Computed values

| formula | space group | case | theory | semilocal ionisation energy [eV] | semilocal electron affinity [eV] |
|---|---|---|---|---|---|
| In<sub>2</sub>AlTeI<sub>3</sub> | P2<sub>1</sub> | (10-1) face | r²SCAN+rVV10 | 4.89 | 3.37 |